## heavily germanium-doped GaN (P63mc, 6.25% of the nitrogen replaced, 2.7×10²¹ dopant atoms/cm³), periodic array of neutral dopants, at the undoped r2SCAN lattice, no spin-orbit coupling
TASK on r2SCAN geometries results
remark: not checked against measurements; the valence band edge is ill-defined
calculated mean energy of the second-lowest majority-spin Ge p level in the gap (above the valence band edge): 1.47 eV
calculated bottom of the second-lowest majority-spin Ge p level in the gap (above the valence band edge): 1.13 eV
calculated top of the second-lowest majority-spin Ge p level in the gap (above the valence band edge): 2.01 eV
filling of the second-lowest majority-spin Ge p level in the gap: 80 %
share on Ge of the second-lowest majority-spin Ge p level in the gap: 34 %

## gas-phase electron-impact dissociative ionization SF + e⁻ → S⁺ + F + 2e⁻
ωB97M-V//ωB97X-D3(BJ) results
remark: not checked against measurements
Eth (thermochemical, 0 K): 14.13 eV

## Ru(0001) with 1 ML of H in fcc hollow sites, (cyclopentadienyl)tris(dimethylamido)hafnium adsorbed, 1.01 nm² cell, gas at 10 Pa
transition-state theory on optB88-vdW//r2SCAN+rVV10 results
remark: not checked against measurements; a lower, reacted state exists; another reaction may be faster
log10(equilibrium coverage) of the molecularly adsorbed species at 250 °C, as a fraction of sites and with reactions neglected: -5.2

## cubic BN [F-43m], point defect C_N, in its lowest form at each charge
HSE06 results
remark: not checked against measurements
(1+/0) defect level above the top of the valence band: 0.27 eV
pressure derivative of the (+1/0) level position above the valence-band maximum: -7 meV/GPa
d[EC − ε(+1/0)]/dP: 10 meV/GPa

## gaseous YI3
PBE0-D3(BJ) results
distance from the central Y to the ligand I atom: 2.796 Å
intrinsic atomic orbital charge on the central Y: 1.03 e
Bader partial charge on the Y centre: 1.97 e

## the reaction Al(N(CH3)2)2Cl* → Al(N(CH3)2)Cl* + N(CH3)2* on Al/Co-terminated CoAl(110)
harmonic transition-state theory on RPBE//rev-vdW-DF2 results
remark: the barrier may be far too high, as the path may not begin at the reactant's lowest pose
log10 of the forward rate constant in s⁻¹ at 200 °C: 3.8
log10 of the forward rate constant in s⁻¹ at 300 °C: 5.3
log10 of the forward rate constant in s⁻¹ at 400 °C: 6.3
common logarithm of the rate constant of the back reaction in s⁻¹ per site, at 300 °C and unit coverages: 5.1
log10 of the reactive uptake coefficient per gas-surface collision at T = 300 °C: -6.3

## amorphous Ga-Zn oxide (Ga:Zn = 1:1), Ga atom (neighbours O at 1.86, 1.87, 1.91 and 2.01 Å; nearest metal Zn at 2.91 Å; 5.91 Å from the defect) at an O vacancy holding one H (charge 0; as H on metal; the missing O was bonded to 2 Ga and 1 Zn; nearest metals Ga at 1.8 Å, Zn at 2.0 Å, Ga at 2.9 Å, Zn at 3.0 Å and Zn at 3.1 Å)
r²SCAN results
remark: a learned potential made the glass; this form is never the stable one in HSE06
s contribution to the local spin moment in the PAW sphere: 0.003 electrons
p spin population ρp inside the atom's PAW sphere: 0.002 electrons
net spin of d character in the atom's projector augmented-wave sphere: 0.001 electrons

## clean a-InGaZnO4 slab, surface Zn atom (bonded to 3 O, and to P of the adsorbate; 1.6 Å below the adsorbate-free surface's top heavy atom) beside intact adsorbed PH3, coverage 0.86 per nm²
r2SCAN on r2SCAN+rVV10 geometries results
remark: one small patch, and a learned potential made the glass
Bader charge on Zn in the ground state: 1.18 e
Bader charge on core-ionised Zn, counting the hole's positive charge: 1.75 e

## the reaction N2H4* → NH2NH* + H* on Rh(111) precovered with 2.0 CH2CHCH2 per nm², 1.01 nm² cell
harmonic transition-state theory on rev-vdW-DF2 results
remark: this method missed its lab check on clean surfaces' barriers
log10 of the forward rate constant in s⁻¹ at 200 °C: 6.5
log10 of the forward rate constant in s⁻¹ at 300 °C: 7.4
log10 of the forward rate constant in s⁻¹ at 400 °C: 8.1
common logarithm of the rate constant of the back reaction in s⁻¹ per site, at 300 °C and unit coverages: 3.6

## m-HfO2, point defect Cu_i, charge -1
r²SCAN results
Bader charge on a single Hf atom at 4.4 Å from the defect centre: 2.63 e
Bader charge on a single Hf atom at 4.8 Å from the defect centre: 2.65 e

## tetragonal Zr-Cd compound ZrCd [P4/nmm]
r2SCAN + Boltzmann transport with electron-phonon scattering results
remark: this method missed its lab check on Hall coefficients for a constant mean free path
ordinary RH at 295 K (H ∥ a, low-field limit, negative if electron-like): 9.05 ×10⁻¹⁰ m³/C
low-field ordinary Hall coefficient RH at 295 K for B ∥ c: 1.59 ×10⁻¹⁰ m³/C
direction-averaged ordinary low-field Hall coefficient RH at 295 K (negative for electrons): 6.57 ×10⁻¹⁰ m³/C
Hall mobility μH limited by electron-phonon scattering (T = 295 K, from orientationally averaged quantities): 22 cm²/Vs

## wurtzite AlN with B on 4.17% of the cation sites, (0001) film at -3% biaxial strain, one quasi-random Al46B2N48 cell, uniform polarization reversal through the layered hexagonal structure
r²SCAN results
remark: not checked against measurements
energy barrier to polarisation reversal, ΔEb: 650.1 meV per formula unit
energy difference between the reversed and initial states at fixed dopant positions: 0.0 meV per formula unit

## aqueous equilibrium [Fe(CN)4(H2O)2]²⁻ + CN⁻ ⇌ [Fe(CN)5(H2O)]³⁻ + H2O, ligand, in any protonation state: cyanide
ωB97M-V/SMD//B3LYP-D4 with no outer waters results
remark: this method missed its lab check; the method's mean absolute error on like measurements is 8.1 log units; a species may have a lower form
log K for binding at 25 °C: 9.3
standard Gibbs free energy change for the reaction at 25 °C: -53.1 kJ mol⁻¹

## an extra K atom in organosilicate glass (SiCOH) with one methyl group to each Si, charge +1, Fermi level at mid-gap, mean over cells' lowest sites
HSE06 on r2SCAN geometries results
remark: not checked against measurements; the glass is a bond-switching model
solution energy relative to a free K atom: -2.21 eV

## gas-phase dissociation YH(NHMe)2⁺ → Y(NHMe)2 + H⁺
ωB97M-V//ωB97X-D3(BJ) results
remark: not checked against measurements
ΔE of dissociation at 0 K: 8.93 eV

## an isolated pair of neutral Si and Ar atoms, lowest electronic state found
scalar-relativistic r2SCAN results
highest occupied one-electron energy level at an internuclear separation of 0.15 Å: -3.63 eV
highest occupied one-electron energy level at an internuclear separation of 0.2 Å: -2.18 eV
highest occupied one-electron energy level at an internuclear separation of 0.25 Å: -5.96 eV
highest occupied one-electron energy level at an internuclear separation of 0.3 Å: -7.91 eV
highest occupied one-electron energy level at an internuclear separation of 0.35 Å: -8.42 eV
highest occupied one-electron energy level at an internuclear separation of 0.4 Å: -5.44 eV

## Q³ α-cristobalite SiO2(101) surface (4.9 SiOH nm⁻²), band of the torsion of OH bonded to Si (mixed with the bend of OH bonded to two Hf; one mode per cell) at the reacting site after the step Hf-O-H* + HfCl4 → Hf-O-HfCl3* + HCl (earlier: HfCl4 binds at O-H and loses Cl as HCl, then H2O replaces the grafted group's Cl with OH, releasing HCl (three times)), 1.6 nm² cell
r2SCAN+rVV10 results
remark: not checked against measurements; the product may have lower forms; less sure, as it couples to atoms that were held
IR intensity per cell with the field normal to the surface: 0.7 km/mol

## dissociative attachment of a free electron to ZnCl(OSiH3) (gas phase, products Zn(OSiH3)⁻ and Cl)
B2GP-PLYP-D3(BJ)//ωB97X-D3(BJ) results
remark: not checked against measurements
Eth (thermochemical, 0 K): 2.35 eV

## Hf0.5Zr0.5O2 (polar orthorhombic, No. 29) doped with La on 3.12% of cation sites and F on 1.56% of anion sites, stress-free, one quasi-random Zr16Hf15LaO63F cell, single domain, axis 1 the long one and 3 along the polarization as counted from fluorite
r²SCAN results
remark: not checked against measurements
stiffness matrix element C44: 88 GPa
stiffness matrix element C55: 82 GPa
stiffness matrix element C66: 121 GPa

## SiFI3/IrSi(011), Si-terminated, axes b < a < c
detailed balance with unit sticking on rev-vdW-DF2 results
remark: this method missed its lab check on binding energies; some starts fell apart, so it may be short-lived
common logarithm of the desorption rate coefficient k_des in s⁻¹ at 200 °C: 9.0
common logarithm of the desorption rate coefficient k_des in s⁻¹ at 300 °C: 10.4
common logarithm of the desorption rate coefficient k_des in s⁻¹ at 400 °C: 11.3

## aqueous conversion of [Sb(NO3)(OH)2(H2O)2] (distorted square pyramidal, singlet, ligand bound by 1 O) to [Sb(NO3)(OH)2] (trigonal pyramidal, singlet, ligand bound by 1 O), balanced by liquid water; ligand, in any protonation state: nitrate
r2SCAN-D4/SMD//B3LYP-D4 with no outer waters results
remark: not checked against measurements
ΔG⦵ at 25 °C: -15.1 kJ mol⁻¹

## dissociation of adsorbed CH3CHCH2 into adsorbed CH2CHCH2 and H on Co/Si-terminated CoSi(100) at a preadsorbed Si coverage of 15.4 nm⁻², 1.17 nm² cell
harmonic transition-state theory on RPBE//rev-vdW-DF2 results
remark: the surface itself rearranges; the barrier may be too high, as the path starts above the reactants' lowest state; the layer rearranges into a higher form than its reference, and a lower one may exist
log10 of the forward rate constant in s⁻¹ at 200 °C: -1.4
log10 of the forward rate constant in s⁻¹ at 300 °C: 1.2
log10 of the forward rate constant in s⁻¹ at 400 °C: 3.1

## free-standing brookite TiO2 nanosheet with (001) faces and 6 cation layers, indexed on a 9.2 × 5.4 × 5.1 Å cell, at +2% biaxial strain, bare
PBEsol on r2SCAN+rVV10 geometries results
remark: not checked against measurements
E_surf (mean of both faces, relative to the equally strained crystal): 0.9 J m-2
absolute difference in E_vac between the top and bottom surfaces: 0.00 eV

## pyridine adsorbed on Ir(111), with a quarter layer of O in fcc hollows (2×2), coverage 0.98 per nm², reacted: split into C5H4N (on Ir and O) and H (on Ir), 1 C-H bond opened
rev-vdW-DF2 results
remark: not checked against measurements; other products may be lower
reactive adsorption energy relative to the gas-phase molecule (negative = exothermic): -2.15 eV

## a-InGaZnO (In:Ga:Zn = 1:2:1), nearest metal to an H on metal at interstitial H (charge -1)
LAK on r2SCAN geometries results
remark: such values missed their lab check; a learned potential made the glass; most sites include a lasting rearrangement of the glass; most sites probably have a lower form
arithmetic mean of the unsigned ⁶⁷Zn quadrupole couplings C_Q (eQV_zz/h) at 8 such zinc sites: 23.9 MHz
lower end of the range of ⁶⁷Zn C_Q magnitudes across 8 sites occupied by zinc: 13.1 MHz
upper end of the range of ⁶⁷Zn C_Q magnitudes across 8 sites occupied by zinc: 36.8 MHz
1σ variation over 8 Zn sites in the unsigned ⁶⁷Zn NMR quadrupolar coupling C_Q: 7.7 MHz
magnitude of the ⁷¹Ga quadrupole coupling constant C_Q, averaged over 5 sites where the metal is Ga: 20.7 MHz
⁷¹Ga QCC magnitude (C_Q), min. of 5 sites where the metal is Ga: 9.6 MHz

## Ti at the coincidence interface of Ir(111) with Ti-terminated TiN(111), one solute atom per 1.02 nm², matched at 16:13 surface cells, rotated by 13.9°, TiN strained by 0.8% and 0.8%
RPBE results
remark: the same calculation in r2SCAN missed its lab check; an idealized interface, with no sites tried inside the TiN; the conductor would break within itself first
ΔW_sep per solute atom (Rice-Wang), solute on the TiN fracture surface, negative for embrittlement: 3.19 eV

## gas-phase formation of In(SiH3)Cl2 and HCl from InCl3 and SiH4 by silylation
ωB97X-D3(BJ) results
S(TS) − S(separated reactants) at 298 K and 1 bar on the singlet spin surface: -122.4 J/(mol K)
zero-point vibrational energy contribution to the enthalpy of activation from separated reactants along the singlet path: -5.5 kJ mol⁻¹

## aqueous half-reaction [RuO2(OH)(H2O)2]⁺ + H2O + 2 H⁺ + 2 e⁻ ⇌ [Ru(OH)3(H2O)3]⁺
r2SCAN-D4/SMD//B3LYP-D4 with no outer waters results
remark: the same calculation in ωB97M-V/SMD missed its lab check; the method's mean absolute error on like measurements is 0.26 V; a closed shell was kept, though an open one is lower
E° vs SHE: 0.91 V

## hexagonal cadmium sulfide CdS [P63mc], intrinsic I1 fault on the (0001) plane, under 2% tensile biaxial strain in the plane
HSE06 on r2SCAN geometries results
remark: not checked against measurements
fault energy per unit area: 9.0 mJ/m²

## the gas-phase ligand exchange B(CH3)3 + Si2H6 → BH(CH3)2 + CH3SiH2SiH3
PW6B95-D3(BJ)//ωB97X-D3(BJ) results
remark: not checked against measurements
298 K activation enthalpy for the singlet channel measured from the separated-reactant asymptote: 101.2 kJ mol⁻¹

## aqueous-phase attack of the OH⁻ ion that cleaves the Si–N bond of Si(OH)3-NHSi(OH)3 (a cluster representing silicon nitride), 3 further explicit waters, etchant at 1 mol/L, associative path
B3LYP-D4/C-PCM results
remark: this method missed its lab check; ωB97M-V's Si-N barriers are far below those from measured etch rates
increase in Gibbs energy at 25 °C across the pair of points setting the barrier in ωB97M-V: 68.3 kJ mol⁻¹

## Hf(NH2)Cl2/HfN(100) with mixed Hf/N termination
rev-vdW-DF2 results
Bader charge on the adsorbate (net): -0.55 e
adsorption-induced work function shift Δφ for a surface area of 1.03 nm² per adsorbate: 0.37 eV
highest harmonic wavenumber of the adsorbate: 3412 cm^-1